Pd₂Au₅AgHg [P1] / r²SCAN-L / D(E) averaged from about 0.4 eV below to about 0.4 eV above E_F 0.331 states/eV per atom
BaCaAl₂O₅ [Cm], fixed SrCaAl₂O₅ cell / sX-LDA / optical absorption threshold at 10 per micron 5.137 eV / reflectivity at 589 nm 10.30 % / n(589 nm) 1.946 / extinction coefficient at 589 nm 0.000 / n(193 nm) 2.236 / extinction coefficient at 193 nm 0.220